Simulation summary

Ba2AlNbO6 in Fm-3m, -1% biaxial strain in the (111) plane | DFT-r2SCAN | mean atomic volume 12.5 Å³/atom
LaCoAs in I4_1md | DFT-HSE06 | mean atomic volume 20.1 Å³/atom
Sr2HfNbS6 in P4/mmm | optB88-vdW | density of electronic states g(E) within roughly 0.2 eV on either side of the Fermi level 0.235 states/eV per atom
VMn2Sn in P4/mmm | DFT-PBEsol (remark: doubtful) | E_f 0.02 eV/atom
YCuNiGe2 in I-4m2 | DFT-r2SCAN | E_f -0.65 eV/atom
PdTl2F6 in P-3m1 | PET-MAD-S 1.6 (machine-learned potential) | mean atomic volume 16.0 Å³/atom
manganese hexafluorozirconate (MnZrF6) in R-3 | DFT-PBEsol | theoretical density 3.127 g/cm3 | mean nearest-neighbor separation 2.016 Å | a-axis length 5.797 Å | unit cell dimension c 14.24 Å | Mn-site bond length averaged over the 6 nearest neighbours 2.106 Å; vs observed: density 3.18 g/cm³ (hexagonal, LiSbF6 type, X-ray density), a = 5.77, c = 14.14 Å (hexagonal, LiSbF6 type, X-ray powder diffraction)
NbPt6Zn in Cmmm | DFT-r2SCAN | E_f -0.59 eV/atom